Task: estimate the r²SCAN result for Mo (bcc) sigma-5 (210)[001] symmetric tilt boundary containing Be (substituting on the most compressed Mo site, one solute atom per 0.89 nm²) (remark: this method missed its lab check).
Answer: segregation energy from a substitutional site in bulk Mo (negative if bound) -0.64 eV

Task: estimate the ωB97M-V//r2SCAN+rVV10 result for PH3 adsorbed on fluorinated hexagonal La2O3(0001), with 15.0 F per nm² (coverage 0.83 per nm², intact) (remark: not checked against measurements; one of several forms of this termination; the surface is metastable, as it has a lower form).
Answer: adsorption energy (negative if bound) -0.46 eV

Q: What does B2GP-PLYP-D3(BJ)//ωB97X-D3(BJ) give for the gas-phase ion-pair formation e⁻ + GeMe(NMe2) → GeMe⁻ + NMe2⁺ (rearranged) + e⁻ (remark: not checked against measurements)?
A: The thermochemical threshold energy at 0 K is 8.34 eV.

Q: What does HSE06 give for a Ga atom occupying an Al lattice site neighboring a La atom occupying an Al lattice site (GaAl–LaAl) in sapphire (Al$_{2}$O$_{3}$) (charge +2, spin 1, about C1 symmetry, nucleus: O with 2 Al at 1.89 to 1.94 Å, 1 Ga at 1.94 Å, 1 O at 2.17 Å and 1 La at 2.23 Å, 2.17 Å from the atom with the most spin)?
A: The principal ¹⁷O hyperfine value (smallest in size) is -6.76 MHz, the principal ¹⁷O hyperfine value (middle in size) is -7.11 MHz, the principal ¹⁷O hyperfine value (largest in size) is -78.5 MHz and the core-polarization part of the isotropic ¹⁷O hyperfine coupling is 20.0 MHz.

Task: estimate the r2SCAN on r2SCAN+rVV10 geometries result for a surface O atom (bonded to 2 H and Hf; donating an H bond to O; 0.1 Å above the adsorbate-free surface's top heavy atom) beside reacted 2,2,6,6-tetramethyl-3,5-heptanedione (enol) (split into C11H19O2 (on Hf) and H (on O)) on OH-terminated m-HfO$_{2}$($\bar{1}$11) (terminal OH: 2.3 nm⁻², bridging OH: 2.3 nm⁻²) (coverage 0.57 per nm²) (remark: other products may be lower).
Answer: Bader charge of O (ground state) -1.30 e and Bader charge of O (with the core hole, counting its charge) -0.87 e

Task: estimate the PBE0-D3(BJ)//ωB97X-D3(BJ) result for the gas-phase dissociative electron attachment e⁻ + ZrCl3(dmae) → ZrCl3 + dmae⁻ (dmae: 2-dimethylaminoethoxo) (remark: not checked against measurements).
Answer: thermochemical threshold energy at 0 K 3.76 eV

Task: estimate the optB88-vdW//rev-vdW-DF2 result for the cleavage of CH$_{3}$ from Si(CH$_{3}$)$_{2}$(OC(CH$_{3}$)(CHC(CH$_{3}$)(O))) to form Si(CH$_{3}$)(OC(CH$_{3}$)(CHC(CH$_{3}$)(O))) on Pt(111) (reactant and both products adsorbed) (remark: not checked against measurements).
Answer: reaction energy (each species adsorbed separately) -0.45 eV

Task: estimate the HSE06 result for a substitutional Pt dopant neighboring the O interstitial (Pt$_{Si}$–O$_{i}$) in Si-I (in its lowest form at each charge).
Answer: transition level above the valence band top at a hydrostatic volume change of -1.5% (+1/0) 0.080 eV, transition level above the valence band top at a hydrostatic volume change of +1.5% (+1/0) 0.103 eV and transition level above the valence band top at +1% strain under uniaxial stress along [110] in the most favourable orientation (+1/0) 0.017 eV